Computed values

[DFT-r2SCAN] Ru on Si sites at the (211) twin boundary in C11b MoSi2, substituting for Si 2.0 Å from the boundary plane, one solute atom per 0.85 nm² (remark: not checked against measurements; may not be fully relaxed): solute segregation energy, referenced to a substitutional site in bulk MoSi2 (negative values favour segregation) = -1.57 eV
[rev-vdW-DF2] substitutional S on a Si site at the tetragonal MoSi2(110)/bilayer-graphene coincidence interface, one solute atom per 0.71 nm², matched at 4:13 surface cells, rotated by 13.9°, graphene strained by 2.1% and 1.8% (remark: not checked against measurements; an idealized interface, with no sites tried inside the graphene; the solute relaxes over 1 Å off that site): energy change on moving the solute from a substitutional site in bulk MoSi2 to the most stable segregation site = -1.69 eV
[RPBE] Cl occupying Mo sites at the coincidence-lattice interface of tetragonal MoSi2(110) against N-terminated TaN(0001) (WC structure), one solute atom per 0.71 nm², matched at 4:9 surface cells, rotated by 0.1°, TaN strained by 2.8% and 2.5% (remark: not checked against measurements; an idealized interface, with no sites tried inside the TaN): energy change on moving the solute from a substitutional site in bulk MoSi2 to the most stable segregation site = -4.29 eV
[DFT-r2SCAN] Cl-on-Mo substitution at the tetragonal-MoSi2(110)/TiN(001) coincidence interface, substituting on the most compressed Mo site, one solute atom per 1.06 nm², matched at 6:12 surface cells, rotated by 1.7°, TiN strained by 2.7% and -3.8% (remark: not checked against measurements; an idealized interface, with no sites tried inside the TiN): solute segregation energy, referenced to a substitutional site in bulk MoSi2 (negative values favour segregation) = -0.65 eV
[DFT-r2SCAN] Si on the Mo site at the tetragonal MoSi2(110)/O-terminated α-quartz SiO2(0001) coincidence interface, substituting for Mo 0.5 Å from the interface plane, one antisite atom per 1.59 nm², matched at 9:7 surface cells, rotated by 19°, SiO2 strained by 4.4% and 4% (remark: not checked against measurements; an idealized interface, with no sites tried inside the SiO2; the partner has distorted): solute segregation energy, referenced to a substitutional site in bulk MoSi2 (negative values favour segregation) = -5.75 eV
[DFT-r2SCAN] Cl atom replacing Mo at the coincident-lattice interface between tetragonal MoSi2(110) and the (0001) face of Ru, substituting on the most open Mo site, one solute atom per 1.24 nm², matched at 7:19 surface cells, rotated by 4.2°, Ru strained by 1.6% and 1.3% (remark: not checked against measurements; an idealized interface, with no sites tried inside the Ru): solute segregation energy, referenced to a substitutional site in bulk MoSi2 (negative values favour segregation) = -3.07 eV
[DFT-r2SCAN] Sb at a Si site of the coincidence interface joining the (110) face of tetragonal MoSi2 to the (0001) face of β-Si3N4, substituting on the most compressed Si site, one solute atom per 0.53 nm², matched at 3:1 surface cells, rotated by 29.9°, Si3N4 strained by 3.1% and 2.8% (remark: not checked against measurements; an idealized interface, with no sites tried inside the Si3N4): solute segregation energy, referenced to a substitutional site in bulk MoSi2 (negative values favour segregation) = -0.60 eV